r²SCAN+rVV10 run on KNO3 (Pmmn) finished: heat of formation = -1.1 eV atom⁻¹ [lab value: KNO3 (rhomb): formation enthalpy = -494.5 kJ/mol (298 K)]
HSE run on alpha-FePO4 (P3121, trigonal) finished: heat of formation = -2.1 eV atom⁻¹ [lab value: formation enthalpy = -1267 kJ/mol, or -2.189 eV/atom (α, 298 K)]
LDA run on Pd16Hf4Sc2Si7 (P4/mmm, tetragonal) finished: heat of formation = -0.9 eV atom⁻¹
r²SCAN run on La2WMoN6 (R3) finished: heat of formation = -1.1 eV atom⁻¹
r²SCAN run on TaPtBaTlO6 (F-43m, cubic) finished: heat of formation = -2.0 eV atom⁻¹
r²SCAN run on Hf4TlPbB6 (P3m1) finished: heat of formation = -0.8 eV atom⁻¹
r²SCAN run on InNi2Si2 (I4/mmm, tetragonal) finished: heat of formation = -0.1 eV atom⁻¹
r²SCAN+rVV10 run on W3Te2S4 (C2/c) finished: heat of formation = -0.6 eV atom⁻¹
r²SCAN run on CdY7F23 (Pm, monoclinic) finished: heat of formation = -4.3 eV atom⁻¹
r²SCAN run on KLa2InO5 (I4/mcm) finished: heat of formation = -2.7 eV atom⁻¹
r²SCAN+rVV10 run on In7P5Te3 (R3m, rhombohedral) finished: heat of formation = -0.3 eV atom⁻¹
r²SCAN run on trirutile MgBi2O6 finished: heat of formation = -1.4 eV atom⁻¹
HSE run on beta-PbO2 (P42/mnm, tetragonal) finished: heat of formation = -0.7 eV atom⁻¹ [lab value: formation enthalpy = -277.4 kJ/mol (tetragonal, 298 K)]
r²SCAN run on Sn5MgBiLi5O16 (C2221, orthorhombic) finished: heat of formation = -1.9 eV atom⁻¹
r²SCAN run on beta-Al2TiO5 (Cmcm) finished: heat of formation = -3.3 eV atom⁻¹ [lab value: formation enthalpy = -629.9 kcal/mol, or -3.414 eV/atom (298 K)]
r²SCAN run on Sc2ON (P4/mmm) finished: heat of formation = -2.7 eV atom⁻¹
r²SCAN run on Pb13Cu2Pd11Zr13 (R3, rhombohedral) finished: heat of formation = -0.6 eV atom⁻¹
r²SCAN run on ReNbO6 (R3, rhombohedral) finished: heat of formation = -2.2 eV atom⁻¹
r²SCAN run on MnUO4 (Cmmm) finished: heat of formation = -2.9 eV atom⁻¹
r²SCAN+rVV10 run on Zr3AlGe2Te3 (Pmmn, orthorhombic) finished: heat of formation = -0.9 eV atom⁻¹
r²SCAN run on Sn2RuSc3LaCa (P4/mmm, tetragonal) finished: heat of formation = -0.8 eV atom⁻¹
r²SCAN run on Cu4S3 (P-3m1), no spin finished: heat of formation = -0.3 eV atom⁻¹
r²SCAN run on ZnCu16Sr7O24 (P1, triclinic) finished: heat of formation = -1.4 eV atom⁻¹
r²SCAN run on Hf3GeSi2O12 (C2/c, monoclinic) finished: heat of formation = -3.2 eV atom⁻¹